Calculated properties

Mo$_2$CrVN$_4$ in P-3m1, 1 + 1 superlattice / MACE-MPA-0 (machine-learned potential) / ΔH$_f$ -0.57 eV atom⁻¹
GaSrSi in Pmma, 1 + 1 superlattice / PET-OMat-S (machine-learned potential) / ΔH$_f$ -0.43 eV atom⁻¹
MnFeNi in I4mm / r²SCAN (remark: doubtful: it includes the strain energy of another functional's geometry) / ΔH$_f$ 0.19 eV atom⁻¹
NiPdPtFe in Pmmm / MACE-MPA-0 (machine-learned potential) / ΔH$_f$ -0.14 eV atom⁻¹
NaCl-type aluminium arsenide / SCAN (remark: doubtful: it includes the strain energy of another functional's geometry) / ΔH$_f$ -0.24 eV atom⁻¹; vs observed: AlAs (zincblende, F-43m): formation enthalpy -116.3 kJ/mol (300 K)
Hf$_4$CN$_3$ in C2/m / vdW-DF-cx / ΔH$_f$ -1.93 eV atom⁻¹
NiPtSi$_2$ in Pmn2$_1$ / GGA-PBEsol (remark: doubtful: it includes the strain energy of another functional's geometry) / ΔH$_f$ -0.65 eV atom⁻¹
VTiSiGe in Pmmm, 2 + 2 superlattice / revTPSS (remark: doubtful: it includes the strain energy of another functional's geometry) / ΔH$_f$ -0.48 eV atom⁻¹
orthorhombic CMoNTi$_{2}$W in Pmm2, superlattice period 2 + 2 / r²SCAN / ΔH$_f$ -0.65 eV atom⁻¹
In6As4SbP in P3m1, 2 + 2 superlattice / GGA-PBEsol / ΔH$_f$ -0.15 eV atom⁻¹
Mg$_3$Sb$_2$As$_4$ in P-43m / GGA-PBEsol / ΔH$_f$ -0.10 eV atom⁻¹
In$_2$ScYN$_4$ in Cm / GGA-PBEsol (remark: doubtful: it includes the strain energy of another functional's geometry) / ΔH$_f$ -1.08 eV atom⁻¹
Ga2AlInAs2Sb2 in Pm, 3 + 3 superlattice / GGA-PBE (remark: doubtful: it includes the strain energy of another functional's geometry) / ΔH$_f$ -0.23 eV atom⁻¹
V$_4$ZrHf in F-43m, 1 + 1 superlattice / PET-OMat-S (machine-learned potential) / ΔH$_f$ 0.03 eV atom⁻¹
InAlZn$_2$P$_2$S$_2$ in R3m, 2 + 2 superlattice / BLYP / ΔH$_f$ -0.72 eV atom⁻¹
Sb3AlAs4 in Pmm2 / TPSS (remark: doubtful: it includes the strain energy of another functional's geometry) / ΔH$_f$ -0.02 eV atom⁻¹
Ta3CN2 in P-6m2 / PET-OMat-S (machine-learned potential) / ΔH$_f$ -0.95 eV atom⁻¹
Hg$_2$PbZnS$_2$Te$_2$ in P3m1, 2 + 2 superlattice / PET-MAD-S 1.6 (machine-learned potential) / ΔH$_f$ -0.33 eV atom⁻¹
A-type scandium(III) oxide / GGA-PBE / ΔH$_f$ -3.41 eV atom⁻¹; vs observed: Sc2O3 (C-type (bcc), Ia-3): formation enthalpy -1909 kJ/mol (298.15 K)
GaInCu$_2$O$_4$ in P-3m1, 1 + 1 superlattice / GGA-PBE / ΔH$_f$ -1.19 eV atom⁻¹
PbSnSSe in R3m / GGA-PBE / ΔH$_f$ -0.48 eV atom⁻¹
Hg$_2$CdMgTe$_4$ in Pc, 2 + 2 superlattice / GGA-PBE / ΔH$_f$ -0.43 eV atom⁻¹
Sn$_2$Co$_4$VTi in P4/nmm, 2 + 2 superlattice / PET-OMat-S (machine-learned potential) / ΔH$_f$ -0.24 eV atom⁻¹
rutile TiO2 in P42/mnm / GGA-PBE / ΔH$_f$ -3.04 eV atom⁻¹; vs observed: formation enthalpy -945 kJ/mol (rutile, 298 K)
Ga$_2$Al$_2$Ba in Fmmm, 3 + 3 superlattice / GGA-PBEsol / ΔH$_f$ -0.36 eV atom⁻¹
BaP$_2$ in P6/mmm / LDA (remark: doubtful: it includes the strain energy of another functional's geometry) / ΔH$_f$ -0.72 eV atom⁻¹
HfZrTi2Si2Ge2 in Pm, 1 + 1 superlattice / PET-OMAD-S (machine-learned potential) / ΔH$_f$ -0.82 eV atom⁻¹
ZrTiSi in Cmcm / r²SCAN / ΔH$_f$ -0.70 eV atom⁻¹
InCuNi in P3m1 / r²SCAN (remark: doubtful: it includes the strain energy of another functional's geometry) / ΔH$_f$ 0.27 eV atom⁻¹
Zn$_2$Mn$_6$CN in P4/mmm / GGA-PBEsol (remark: doubtful: it includes the strain energy of another functional's geometry) / ΔH$_f$ -0.12 eV atom⁻¹
PdPtNi2Ge4 in Pm, 2 + 2 superlattice / PET-OMat-S (machine-learned potential) / ΔH$_f$ -0.37 eV atom⁻¹
NbTaCN in P3m1 / MACE-MPA-0 (machine-learned potential) / ΔH$_f$ -0.63 eV atom⁻¹